First-principles data

Calculations on monoclinic NaCaSnBrCl4 (Cm) (temperature: 300, phases: crystal) with r2SCAN+rVV10 yield an AIMD crystal volume at 300 K of 30.44 Å^3/atom.